Within PET-OMat-S (machine-learned potential), Sn₃Hf₃N₈ [R3̄m] is found to have a shear modulus (Hill average) of 80.18 GPa, a Young's modulus (Hill average) of 209.5 GPa, an elastic constant C11 of 298.3 GPa, an elastic constant C12 of 138.8 GPa, an elastic constant C13 of 108.3 GPa and an elastic constant C33 of 316.1 GPa. Within PET-OMat-S (machine-learned potential), GeSi9 [I-4] is found to have a shear modulus (Hill average) of 59.11 GPa, a Young's modulus (Hill average) of 143.8 GPa, an elastic constant C11 of 153.7 GPa, an elastic constant C12 of 44.83 GPa, an elastic constant C13 of 54.65 GPa and an elastic constant C33 of 144.4 GPa.